DFT results

Q: What does HSE06 ΔSCF on HSE06+D3(BJ) geometries give for an O atom (bonded to 3 Hf at 2.15 to 2.31 Å; 0.0 Å from the defect's centre; 2.0 Å into the amorphous HfO2 from the interface) at an O dangling bond (backed by three Hf) (charge -1; 2.0 Å into the amorphous HfO2 from the interface) in a stack of amorphous HfO2 film on a monolayer of WS2 (remark: atoms' shifts narrowly missed their lab check; one small model of the interface)?
A: The O 1s CLS vs. the same atom with the defect absent is -2.54 eV.

Q: What does r2SCAN+rVV10 give for atomic nitrogen on hydrogen-terminated silicon (111) with one hydrogen per top-layer silicon atom (coverage 0.87 per nm², reacted: NH (with H from the surface, on Si)) (remark: not checked against measurements; other products may be lower)?
A: The reactive chemisorption energy, gas-phase reference (negative = exothermic) is -4.08 eV.

Task: estimate the PBEsol ΔSCF on r2SCAN+rVV10 geometries result for a C atom (bonded to 3 H and C; one of 3 alike) of intact adsorbed AlEt3 on hydroxyl-covered (0001) face of alpha-Al2O3 bearing 15.3 bridged OH groups per square nanometre (coverage 0.73 per nm²) (remark: its lab check passed, but had no case like this).
Answer: E_B(C 1s) (adsorbate-free surface E_vac = 0, calibrated to one experimental line) 288.63 eV

Task: estimate the r2SCAN+rVV10 result for wurtzite AlN with Ca on 8.33% of the cation sites and V on 4.17% of the cation sites (stress-free, one quasi-random Al42Ca4V2N48 cell).
Answer: longitudinal wave velocity along the c axis at constant electric displacement 10.09 km/s

Task: estimate the ωB97X-D3(BJ) result for the gas-phase ligand exchange AlCl3 + Al(N(CH3)2)3 → Al(N(CH3)2)Cl2 + Al(N(CH3)2)2Cl.
Answer: internuclear separation of the reacting Al–Cl bond in the first reactant 2.07 Å, Mayer bond order (MBO) of the reactive Al–Cl bond in the first reactant 1.27, first reactant's Hirshfeld charge on aluminum 0.54 e, bond distance d(Al–N) (reactant 2, reacting bond) 1.78 Å, Mayer bond index for the Al-N bond that reacts in the second reactant 1.11 and q(Al) (Hirshfeld, second reactant) 0.58 e

Q: What does LAK on r2SCAN geometries give for an O atom (bonded to 3 Ga; 2.53 Å from the defect) at an O vacancy (charge +2; the missing O was bonded to 3 Ga; nearest metals Ga at 2.4 Å, Ga at 2.5 Å, Ga at 2.6 Å, Ga at 3.5 Å and Ga at 3.5 Å) in am-Ga2O3 (remark: such values missed their lab check; a learned potential made the glass; includes a lasting rearrangement of the glass)?
A: The ¹⁷O quadrupole coupling constant (C_Q) is 5.83 MHz.

Q: What does TASK give for near-interfacial V_O defect with one H atom added, a-Al2O3 on a-InGaZnO4 (2.4 Å into the amorphous InGaZnO4 from interface 1) (remark: one site in one model; the glass itself may hold the carrier; the passivant doesn't stay bonded at the defect; a nearby site is lower; a lower state of another sort isn't counted; includes a wider rearrangement of the stack; the same calculation in HSE06 missed its lab check)?
A: The ε(+3/+1) − E_VBM, a-InGaZnO4 is 1.50 eV.

Q: What does r2SCAN-D4//ωB97X-D3(BJ) give for the loss of Br⁻ from RuBr2(CO)4 on gas-phase electron attachment to leave neutral RuBr(CO)4 (remark: not checked against measurements)?
A: The thermochemical threshold at 0 K is -0.70 eV.

Task: estimate the optB88-vdW on rev-vdW-DF2 geometries result for an ordered monolayer of the carboxylic acid C3H6O2 (R-COOH → RCOO* + ½ H2, R = ethyl) on bare (0001)-oriented cobalt surface (4.76 molecules per nm², 1 per cell) (remark: not checked against measurements; noisy by about 0.05 eV).
Answer: work function of the surface without the monolayer 5.24 eV

Q: What does HSE06-D3//r2SCAN+rVV10 give for B(OiPr)3 adsorbed on α-cristobalite SiO2(101) with 4.9 single silanols per nm² (coverage 0.61 per nm², intact) (remark: the same calculation in r2SCAN+rVV10 missed its lab check)?
A: The adsorption energy, defined as E(adsorbate/surface) − E(surface) − E(free adsorbate) is -0.95 eV.

Task: estimate the scalar-relativistic CCSD(T) result for the lithium–zinc neutral-atom pair in isolation (lowest electronic state found, relative to the separate atoms) (remark: not checked against measurements).
Answer: interaction energy at a separation of 0.07 Å 10996.0 eV, interaction energy at a separation of 0.1 Å 6442.8 eV, interaction energy at a separation of 0.125 Å 4499.3 eV, interaction energy at a separation of 0.15 Å 3283.9 eV, interaction energy at a separation of 0.2 Å 1883.2 eV and interaction energy at a separation of 0.25 Å 1154.6 eV

Q: What does PBE0-D3(BJ)//ωB97X-D3(BJ) give for gaseous SiMe(NMe2)3 (name: tris(dimethylamino)(methyl)silane) (remark: not checked against measurements)?
A: The vertical ionization energy is 7.46 eV and the IE_ad is 6.97 eV.

Task: estimate the DFT-HSE06 result for interstitial C near the interface of SiO2 with the ±c faces of 4H-SiC (0.9 Å into the amorphous SiO2 from interface 1, the Si face, (0001), of 4H-SiC against SiO2, bonded to 1 C + 1 O + 1 Si at charge +2, bonded to 1 C + 2 Si at charge -2) (remark: one site in one model; the defect moves or rebonds away from this site; this method missed its lab check).
Answer: ε(+1/0) − E_VBM, a-SiO2 3.83 eV, separation between the amorphous SiO2 conduction-band edge and the +1/0 trap level, E_C − E_t 3.64 eV, 0/-1 trap level above the valence band edge of 4H-SiC 2.33 eV, (0/-1) level below E_C of 4H-SiC 0.80 eV, ε(0/-1) − E_VBM, a-SiO2 4.55 eV and separation between the amorphous SiO2 conduction-band edge and the 0/-1 trap level, E_C − E_t 2.92 eV

Q: What does RPBE//rev-vdW-DF2 give for the surface step MoCl4* + Si* → MoCl3* + SiCl* on the (111) face of molybdenum (remark: this method puts whole depositions too far uphill)?
A: The ΔE_rxn (species adsorbed separately) is -1.21 eV.

Task: estimate the transition-state theory on r2SCAN+rVV10 result for the reaction O-H* + MoOCl4 → O-MoCl4(OH)* on 4H-SiC(0001) with 1 ML of OH (one atop each surface Si) (0.98 nm² cell, gas at 10 Pa) (remark: this method missed its lab check on sticking probabilities; a lower path may exist; an electron probably moves on adsorption; on the hexagonally stacked one of this polytype's two terraces; the product can fall back, so it assumes a further step that takes 1 s; with estimated vibrations).
Answer: log10 of net reaction events per site per second at 150 °C, disregarding competing reactions -22.4, log10 of net reaction events per site per second at 250 °C, disregarding competing reactions -20.9, log10 of net reaction events per site per second at 350 °C, disregarding competing reactions -19.9 and log10 of net reaction events per site per second at 450 °C, disregarding competing reactions -19.2

Q: What does DFT-PBEsol give for the tin impurity atom on the (0001) facet of Ru (ruthenium) (P63/mmc) (unreconstructed, with the A step (close-packed, with a square microfacet), on the vicinal (01-19) surface with terraces 10.5 Å wide on average, between A and B steps in turn, one Sn per 8.1 Å of step, with Sn in place of a top-layer Ru atom in the terrace's middle)?
A: The Δz above the unrelaxed top layer of the terrace is 0.36 Å and the minimum Sn-Ru distance is 2.80 Å.

Task: estimate the r2SCAN+rVV10 result for anatase TiO2 with 4 Al for Ti and 2 O vacancies in 12 formula units (one quasi-random cell, stress-free, space group P1, the ideal anatase cell's axes a ≤ b) (remark: not checked against measurements).
Answer: lattice constant a 3.476 Å, b-axis lattice constant 3.796 Å, length of lattice vector c 10.014 Å, V_f.u. 32.76 Å3 and maximum lattice angle deviation from 90° 7.3 deg

Q: What does r2SCAN+rVV10 give for a short-circuited VN(001)/BaTiO3(001)/VN(001) heterostructure with BaTiO3 in the tetragonal P4mm phase (17 cation planes thick, ending in TiO2, rock-salt VN strained to fit the film, abrupt single-domain model, planes counted from the interface that the polarization points away from) (remark: not checked against measurements)?
A: The mean cation Bader charge q_Bader in cation plane 7 is 2.29 e, the mean cation Bader charge q_Bader in cation plane 8 is 1.56 e, the mean cation Bader charge q_Bader in cation plane 9 is 2.29 e, the mean cation Bader charge q_Bader in cation plane 10 is 1.56 e, the mean cation Bader charge q_Bader in cation plane 11 is 2.29 e and the mean cation Bader charge q_Bader in cation plane 12 is 1.56 e.

Q: What does harmonic transition-state theory on RPBE//rev-vdW-DF2 give for the reaction Ta(CH3)2NCl2* + H* → Ta(CH3)NCl2* + CH4* on N-terminated ε-TaN(10-11) (remark: a lower path, on which other bonds change too, may exist; a much lower path may exist)?
A: The common logarithm of the rate constant of the forward reaction in s⁻¹ per site, at 200 °C and unit coverages is -5.1, the common logarithm of the rate constant of the forward reaction in s⁻¹ per site, at 300 °C and unit coverages is -1.9, the common logarithm of the rate constant of the forward reaction in s⁻¹ per site, at 400 °C and unit coverages is 0.4 and the log10 of the reverse rate coefficient in s⁻¹ per surface site at 300 °C, for unit coverages of the reacting species is -6.8.

Q: What does HSE06 + transition-state theory with a kT/h prefactor give for an O vacancy near the interface of monoclinic HfO2 with its (001) face on amorphous SiO2 (0.5 Å into the monoclinic HfO2 from interface 2, total charge +1, reaction: H in the O vacancy → the vacancy + H on a nearby anion) (remark: one path at one site in one model; not checked against measurements)?
A: The log10 of the ZPE-corrected forward rate constant in s⁻¹ at 125 °C is -17.7, the log10 of the ZPE-corrected forward rate constant in s⁻¹ at 400 °C is -4.9, the log10 k_r (s⁻¹, ZPE-corrected, T = 125 °C) is 9.1 and the log10 k_r (s⁻¹, ZPE-corrected, T = 400 °C) is 10.9.

Q: What does DFT-r2SCAN give for praseodymium-doped HfO2 in the polar Pca2_1 phase, Pr on 6.25% of cation sites with compensating V_O on 1.56% of O sites (stress-free, one quasi-random Hf30Pr2O63 cell, single domain, axis 1 the long one and 3 along the polarization as counted from fluorite) (remark: not checked against measurements)?
A: The d33 is -1.9 pm/V, the d31 is -3.9 pm/V, the d32 is -2.0 pm/V, the d15 is -4.5 pm/V, the d24 is 6.3 pm/V and the d33,f (clamped film, along c) is -3.69 pm/V.

Q: What does RPBE//rev-vdW-DF2 give for the reaction of adsorbed MoO(NH)Cl4 with adsorbed H to produce adsorbed MoO(NH)Cl3 and HCl on the Mo/N-terminated (001) surface of β-Mo2N (remark: this method puts whole depositions too far uphill)?
A: The ΔE_rxn (species adsorbed separately) is -1.15 eV.

Task: estimate the PBEsol on r2SCAN geometries result for the (0001) I1 intrinsic stacking fault in Os (osmium) (P63/mmc) (under 3% tensile strain along the plane's normal, counting the work against that constant stress) (remark: not checked against measurements).
Answer: fault energy per unit area 318 mJ/m²

Q: What does DFT-PBEsol give for rutile-type TiO2 with 2 substitutional Al on the Ti sublattice and 2 interstitial Li per 8-formula-unit cell (lowest arrangement found, stress-free, space group C2, the ideal rutile cell's axes a ≤ b, single domain at 0 K and fixed strain) (remark: the same calculation in r2SCAN+rVV10 missed its lab check; undoped rutile TiO2 comes out much too soft)?
A: The directionally averaged static relative permittivity ε_r is 38.3, the ε_a(0) is 29.5, the static permittivity in the b direction is 30.0 and the c-axis static κ is 55.4.